Formula; Symmetry; Case; Functional; Result
Bi5SbSe9; -; two-dimensional structure; optB88-vdW; ionization potential (IP) 6.00 eV
Na2AlGaF8; Amm2; -; r2SCAN; average volume per atom 12.4 Å³/atom